crystal  symmetry  case  functional  remark  result
the aqueous cleavage of the Si-N bond of SiF3-NHCH3 (a cluster model of SiCN) by OH⁻  -  3 further explicit waters, etchant at 1 mol/L, associative path  PBE0-D3(BJ)/SMD//B3LYP-D4  this method missed its lab check  Gibbs energy change ΔG for forming the prereaction complex from the separated reactants at 25 °C 35.1 kJ/mol; first transition-state free energy referenced to the reactants at infinite separation (silicon–oxygen bond formation, 25 °C) 41.4 kJ/mol; G_rel of the 1st intermediate (adduct, T = 25 °C, referenced to separated reactants) 13.5 kJ/mol; Gibbs free energy of the second intermediate (adduct) relative to the separated reactants at 25 °C -59.8 kJ/mol; ΔG(TS3, 3 H transfers) vs. separated reactants at 25 °C -28.0 kJ/mol; relative Gibbs energy of intermediate 3 (adduct, 25 °C, separated reactants = 0) -68.8 kJ/mol
corundum (Al₂O₃)  -  Te-for-O substitution (TeO), net spin 1 μB at charge +5 and 0 μB at charge +4, in a metastable form at charge +4  r²SCAN  it has rearranged away from the named sites; an unsure charge correction; such energies were too low in their lab check  vertical transition energy for radiative electron capture, initial charge state +5 4.66 eV; vertical hole photoionization energy of the defect in charge state +5 2.49 eV
1T-HfSe₂ monolayer, free-standing, with adjacent upper-face and lower-face Se vacancies at minimum separation and one Pb atom  -  at the transition state for passing through  r2SCAN+rVV10  -  out-of-plane distance from the centre plane of the sheet 0.00 Å; Bader charge on the Pb atom -0.58 e; shortest Pb-Hf distance 2.70 Å; energy cost of deforming the sheet 1.20 eV
beta-N₄Si₃  #176  vacancy–H complex (V_{N}–Hᵢ), on the N site with 3 Si neighbours at a mean 1.74 Å, net spin 0 μB at charge -2 and 1 μB at charge -3  HISS + one-dimensional multiphonon theory with HSE06 coupling  the repulsion is overstated; such values missed their lab check badly, and real capture can be far faster  electron-capture cross section of the -2 charge state at 300 K, direct multiphonon process 9.8e-23 cm²